First-principles data

Tl2SeCl2Br4 (space group #87), (101)-oriented surface, film thickness 11.6 Å
functional: DFT (r2SCAN)
remark: doubtful: it includes the strain energy of another functional's geometry
surface energy σ: 0.06 J/m^2

Fe9Co2Pt (space group #123), neutral missing cobalt atom (VCo), 24-atom simulation cell, with respect to the elemental phases
functional: DFT (PBEsol)
E_form: 2.05 eV

Sn3GeS3Se5 (space group #156), neutral missing selenium atom (VSe) (site 3 of 5), supercell of 48 atoms
functional: r²SCAN+rVV10
mean outward NN displacement Δr around the defect: -0.008 Å
maximum atomic displacement in the host lattice: 0.628 Å

Y2PtAg (space group #123), neutral silver-on-yttrium antisite (AgY), 32-atom simulation cell, with respect to the elemental phases
functional: DFT (r2SCAN)
E_form: 0.85 eV

SrNiSi2, slab cut parallel to the (11-20) plane, ~10 Å thick, indexed on the ordered crystal's axes, outermost Ni replaced by Pt
functional: DFT (PBEsol)
E_vac − E_F: 3.50 eV

Ni4Al2Si5Ge (space group #1)
functional: DFT (LDA)
remark: doubtful: it includes the strain energy of another functional's geometry
ΔH_f: -0.49 eV/atom

YZn2Ga, slab cut parallel to the (10-10) plane, ~7 Å thick, indexed on the ordered crystal's axes, outermost Y replaced by Gd
functional: DFT (r2SCAN)
E_vac − E_F: 3.04 eV

V3WMn4 (space group #47), iron substituting for manganese (Fe_Mn) (next to 6 Mn, 6 V and 2 W), 1 in every 16 substituted
functional: DFT (PBEsol)
N(E) within ~0.4 eV of E_F: 0.834 states/eV per atom
spin polarization around the Fermi energy: 6.27 %
total spin moment per cell: 0.926 μ_B
highest spin moment of any atom: 0.841 μ_B

Fe3CoNi6 (space group #11), (010)-oriented surface, film thickness 8.0 Å
functional: DFT (r2SCAN)
net magnetic moment μ: 1.52 μB/atom

Cu2GaAl3 (space group #115), neutral missing aluminum atom (VAl) (site 3 of 3), 48-atom simulation cell, with respect to the elemental phases
functional: DFT (LDA)
remark: doubtful: it includes the strain energy of another functional's geometry
E_form: 2.15 eV

Ca2RuIrO6 (space group C2/m)
functional: DFT (r2SCAN)
remark: doubtful: the run may have ended in a false, metastable or unconverged electronic or spin state
N(E) within ~0.4 eV of E_F: 0.388 states/eV per atom
spin polarization around the Fermi energy: -15.52 %
highest spin moment of any atom: 1.409 μ_B
mixing enthalpy with respect to Cmcm CaIrO3 and Cmcm CaRuO3: -16.27 meV per atom

Hf3Zr3IrSb2 (space group #157), manganese substituting for zirconium (MnZr), 1 in every 9 substituted
functional: DFT (r2SCAN)
N(E) within ~0.4 eV of E_F: 0.694 states/eV per atom
spin polarization around the Fermi energy: 5.35 %
total spin moment per cell: 3.47 μ_B
highest spin moment of any atom: 4.246 μ_B